Calculated properties

PBE0-D3(BJ) on r²SCAN+rVV10 geometries predicts that Y₂Si₂O₇ in non-crystalline form (cell size: 110 atoms, number of cells: 5) (remark: a learned potential made the glass) has a theoretical median Γ-point band gap including tail states of 6.71 eV.